{"formula": "Co4Fe6NiPt", "sg": "P4mm", "xc": "DFT-HSE06", "density of states within about 0.4 eV of the Fermi level [states/eV per atom]": 0.220, "spin polarisation near the Fermi level [%]": -3.52, "largest spin moment on one atom [μB]": 3.502}
{"formula": "PPt3Se4Y8", "sg": "R-3m", "xc": "DFT-PBEsol", "density of states within about 0.4 eV of the Fermi level [states/eV per atom]": 0.626}
{"formula": "Ba2S2Se2Ta(100) surface", "sg": "I4/mmm", "case": "4.8 Å film", "xc": "rev-vdW-DF2", "work function [eV]": 3.04}
{"formula": "MoSeTe3W", "case": "S(Te) (site 1 of 3) in a sheet, 1 in 18", "xc": "revTPSS", "remark": "doubtful", "ionization energy [eV]": 5.10}